Calculated properties

compound	symmetry	case	method	remark	refractive index n	birefringence	experiment
Mo2FeBi3O12	#15	-	PBE+U	of the electrons alone, at long wavelengths	2.41	0.140	-
cubic ZnKF3	-	structure relaxed with r2SCAN+D4	r²SCAN	of the electrons alone, at long wavelengths	1.51	0.000	refractive index 1.53 (at 589 nm)
monoclinic double perovskite NbInSr2O6	-	-	PBE+D3	of the electrons alone, at long wavelengths	2.17	0.0109	-
B1 PbTe	-	-	r²SCAN+D3	of the electrons alone, at long wavelengths	4.84	0.000	refractive index 5.63 (long-wavelength electronic limit)
diamond (C)	-	-	HSEsol	of the electrons alone, at long wavelengths	2.36	0.000	refractive index 2.42 (diamond, visible light); C (graphite, P63/mmc): size of the birefringence 0.5 (single crystal)
rock-salt RbI	Fm-3m	-	DFT-LDA	of the electrons alone, at long wavelengths	1.74	0.000	refractive index 1.6474 (cubic, at 589 nm, 298 K)
rock-salt MgS	Fm-3m	-	PBE+D3	of the electrons alone, at long wavelengths	2.33	0.000	refractive index 2.27 (halite structure, at 589 nm)
gamma-CuBr	-	-	DFT-LDA	of the electrons alone, at long wavelengths	2.60	0.000	refractive index 2.201 (at 488 nm)